* gaseous MoF5(SH), name: pentafluoro(sulfanyl)molybdenum: binary-encounter-Bethe (BEB) theory on Hartree-Fock orbitals with an ωB97M-V threshold (remark: not checked against measurements; Hartree-Fock's electronic state may differ from DFT's) total electron-impact ionization cross section at 12 eV 0.0999 Å², total electron-impact ionization cross section at 15 eV 0.539 Å², total electron-impact ionization cross section at 20 eV 1.67 Å², total electron-impact ionization cross section at 30 eV 5.04 Å², total electron-impact ionization cross section at 50 eV 8.72 Å², total electron-impact ionization cross section at 70 eV 10.2 Å²
* gaseous TiCl2(OH)2, name: dichlorodihydroxotitanium: binary-encounter-Bethe (BEB) theory on Hartree-Fock orbitals with an ωB97M-V threshold (remark: not checked against measurements; Hartree-Fock's electronic state may differ from DFT's) total electron-impact ionization cross section at 12 eV 0.0783 Å², total electron-impact ionization cross section at 15 eV 1.02 Å², total electron-impact ionization cross section at 20 eV 3.80 Å², total electron-impact ionization cross section at 30 eV 7.79 Å², total electron-impact ionization cross section at 50 eV 11.2 Å², total electron-impact ionization cross section at 70 eV 12.2 Å²
* gaseous AlCl3(thf), name: trichloro(tetrahydrofuran)aluminium: binary-encounter-Bethe (BEB) theory on Hartree-Fock orbitals with an ωB97M-V threshold (remark: not checked against measurements) total electron-impact ionization cross section at 12 eV 0.171 Å², total electron-impact ionization cross section at 15 eV 2.23 Å², total electron-impact ionization cross section at 20 eV 7.13 Å², total electron-impact ionization cross section at 30 eV 14.3 Å², total electron-impact ionization cross section at 50 eV 20.5 Å², total electron-impact ionization cross section at 70 eV 21.9 Å²
* gaseous Hf(O)H2, name: dihydridooxohafnium: binary-encounter-Bethe (BEB) theory on Hartree-Fock orbitals with an ωB97M-V threshold (remark: not checked against measurements; Hartree-Fock's electronic state may differ from DFT's) total electron-impact ionization cross section at 12 eV 0.225 Å², total electron-impact ionization cross section at 15 eV 1.38 Å², total electron-impact ionization cross section at 20 eV 3.14 Å², total electron-impact ionization cross section at 30 eV 5.16 Å², total electron-impact ionization cross section at 50 eV 6.58 Å², total electron-impact ionization cross section at 70 eV 6.88 Å²
* gaseous MoF2Cl3, name: trichlorodifluoromolybdenum: binary-encounter-Bethe (BEB) theory on Hartree-Fock orbitals with an ωB97M-V threshold (remark: not checked against measurements; its ionization threshold is unsure; Hartree-Fock's electronic state may differ from DFT's) total electron-impact ionization cross section at 12 eV 0.264 Å², total electron-impact ionization cross section at 15 eV 1.27 Å², total electron-impact ionization cross section at 20 eV 4.09 Å², total electron-impact ionization cross section at 30 eV 8.64 Å², total electron-impact ionization cross section at 50 eV 12.8 Å², total electron-impact ionization cross section at 70 eV 13.9 Å²
* gaseous TaF5(PH3), name: pentafluoro(phosphine)tantalum: binary-encounter-Bethe (BEB) theory on Hartree-Fock orbitals with an ωB97M-V threshold (remark: not checked against measurements; Hartree-Fock's electronic state may differ from DFT's) total electron-impact ionization cross section at 12 eV 0.000309 Å², total electron-impact ionization cross section at 15 eV 0.282 Å², total electron-impact ionization cross section at 20 eV 1.53 Å², total electron-impact ionization cross section at 30 eV 5.31 Å², total electron-impact ionization cross section at 50 eV 9.23 Å², total electron-impact ionization cross section at 70 eV 10.8 Å²
* gaseous SO2F, name: fluorodioxosulfur: binary-encounter-Bethe (BEB) theory on Hartree-Fock orbitals with an ωB97M-V threshold (remark: not checked against measurements) total electron-impact ionization cross section at 12 eV 0.00276 Å², total electron-impact ionization cross section at 15 eV 0.115 Å², total electron-impact ionization cross section at 20 eV 0.731 Å², total electron-impact ionization cross section at 30 eV 2.43 Å², total electron-impact ionization cross section at 50 eV 4.39 Å², total electron-impact ionization cross section at 70 eV 5.22 Å²
* gaseous SOBr2, name: thionyl bromide: binary-encounter-Bethe (BEB) theory on Hartree-Fock orbitals with an ωB97M-V threshold (remark: not checked against measurements) total electron-impact ionization cross section at 12 eV 0.233 Å², total electron-impact ionization cross section at 15 eV 1.71 Å², total electron-impact ionization cross section at 20 eV 4.30 Å², total electron-impact ionization cross section at 30 eV 7.89 Å², total electron-impact ionization cross section at 50 eV 10.8 Å², total electron-impact ionization cross section at 70 eV 11.4 Å²
* gaseous AlCl2(OEt), name: dichloro(ethoxo)aluminium: binary-encounter-Bethe (BEB) theory on Hartree-Fock orbitals with an ωB97M-V threshold (remark: not checked against measurements) total electron-impact ionization cross section at 12 eV 0.209 Å², total electron-impact ionization cross section at 15 eV 1.45 Å², total electron-impact ionization cross section at 20 eV 4.93 Å², total electron-impact ionization cross section at 30 eV 9.93 Å², total electron-impact ionization cross section at 50 eV 14.2 Å², total electron-impact ionization cross section at 70 eV 15.1 Å²
* gaseous BCl3(thf), name: trichloro(tetrahydrofuran)boron: binary-encounter-Bethe (BEB) theory on Hartree-Fock orbitals with an ωB97M-V threshold (remark: not checked against measurements) total electron-impact ionization cross section at 12 eV 0.366 Å², total electron-impact ionization cross section at 15 eV 2.35 Å², total electron-impact ionization cross section at 20 eV 6.96 Å², total electron-impact ionization cross section at 30 eV 13.9 Å², total electron-impact ionization cross section at 50 eV 20.1 Å², total electron-impact ionization cross section at 70 eV 21.5 Å²
* gaseous SnFCl, name: chlorofluorotin: binary-encounter-Bethe (BEB) theory on Hartree-Fock orbitals with an ωB97M-V threshold (remark: not checked against measurements) total electron-impact ionization cross section at 12 eV 0.202 Å², total electron-impact ionization cross section at 15 eV 1.10 Å², total electron-impact ionization cross section at 20 eV 2.88 Å², total electron-impact ionization cross section at 30 eV 5.30 Å², total electron-impact ionization cross section at 50 eV 7.18 Å², total electron-impact ionization cross section at 70 eV 7.55 Å²
* gaseous AsCl2(NCO), name: dichloro(isocyanato)arsine: binary-encounter-Bethe (BEB) theory on Hartree-Fock orbitals with an ωB97M-V threshold (remark: not checked against measurements) total electron-impact ionization cross section at 12 eV 0.122 Å², total electron-impact ionization cross section at 15 eV 1.19 Å², total electron-impact ionization cross section at 20 eV 3.91 Å², total electron-impact ionization cross section at 30 eV 8.10 Å², total electron-impact ionization cross section at 50 eV 11.8 Å², total electron-impact ionization cross section at 70 eV 12.7 Å²
* gaseous OsF3, name: osmium trifluoride: binary-encounter-Bethe (BEB) theory on Hartree-Fock orbitals with an ωB97M-V threshold (remark: not checked against measurements; Hartree-Fock's electronic state may differ from DFT's) total electron-impact ionization cross section at 12 eV 0.0663 Å², total electron-impact ionization cross section at 15 eV 0.313 Å², total electron-impact ionization cross section at 20 eV 1.12 Å², total electron-impact ionization cross section at 30 eV 3.33 Å², total electron-impact ionization cross section at 50 eV 5.63 Å², total electron-impact ionization cross section at 70 eV 6.59 Å²
* gaseous MeSO3H, name: methanesulfonic acid: binary-encounter-Bethe (BEB) theory on Hartree-Fock orbitals with an ωB97M-V threshold (remark: not checked against measurements) total electron-impact ionization cross section at 12 eV 0.0157 Å², total electron-impact ionization cross section at 15 eV 0.331 Å², total electron-impact ionization cross section at 20 eV 1.66 Å², total electron-impact ionization cross section at 30 eV 4.58 Å², total electron-impact ionization cross section at 50 eV 7.61 Å², total electron-impact ionization cross section at 70 eV 8.71 Å²
* gaseous GaBr3(thf), name: tribromo(tetrahydrofuran)gallium: binary-encounter-Bethe (BEB) theory on Hartree-Fock orbitals with an ωB97M-V threshold (remark: not checked against measurements) total electron-impact ionization cross section at 12 eV 0.909 Å², total electron-impact ionization cross section at 15 eV 3.99 Å², total electron-impact ionization cross section at 20 eV 9.57 Å², total electron-impact ionization cross section at 30 eV 17.2 Å², total electron-impact ionization cross section at 50 eV 23.4 Å², total electron-impact ionization cross section at 70 eV 24.6 Å²
* gaseous RhF2(OH), name: difluoro(hydroxo)rhodium: binary-encounter-Bethe (BEB) theory on Hartree-Fock orbitals with an ωB97M-V threshold (remark: not checked against measurements; Hartree-Fock's electronic state may differ from DFT's) total electron-impact ionization cross section at 12 eV 0.0249 Å², total electron-impact ionization cross section at 15 eV 0.180 Å², total electron-impact ionization cross section at 20 eV 1.20 Å², total electron-impact ionization cross section at 30 eV 3.62 Å², total electron-impact ionization cross section at 50 eV 6.15 Å², total electron-impact ionization cross section at 70 eV 7.19 Å²